Computed values

m-HfO2(-111) fluorinated to 18.3 F per nm², ligand transfer F* + Al(CH3)3 → CH3* + AlF(CH3)2, which hands CH3 to a top Hf atom (originally bonded to 5 F and 3 O; already with 1 CH3 in place of as many F), 1.31 nm² cell
functional: r2SCAN+rVV10
remark: not checked against measurements; the starting surface has a lower form; the surface is metastable, as it has a lower form
ΔE_ads before reaction (negative if bound): -0.83 eV
net reaction energy including product desorption, relative to the separated reactants, for the lowest-energy surface form found: 0.66 eV

α-cristobalite SiO2(101) with 4.9 single silanols per nm², reaction O-H* + InMe2(dmp) → O-InMe(dmp)* + CH4 (first ligand exchange; dmp = 3-dimethylaminopropyl), 1.63 nm² cell
functional: RPBE//r2SCAN+rVV10
remark: not checked against measurements; includes a rearrangement after desorption
desorption energy of the gas-phase product: -0.62 eV